DFT results

| Compound | Symmetry | Functional | Bulk modulus [GPa] |
|---|---|---|---|
| B2 YIr | - | DFT (PBEsol) | 144 |
| trigonal Au₂CuIn | #156 | PET-OMAD-S (machine-learned potential) | 119 |
| K3P | Fm-3m | DFT (PBEsol) | 17 |
| B2 ScCu | Pm-3m | r2SCAN meta-GGA | 96 |
| cubic NbRuSi | #216 | DFT (PBEsol) | 198 |
| trigonal TiHfCAs | #156 | DFT (PBEsol) | 165 |
| cubic ZrRu₃ | #221 | DFT (PBE) | 224 |
| tetragonal WMoCuAl₅ | #123 | PET-OMat-S (machine-learned potential) | 144 |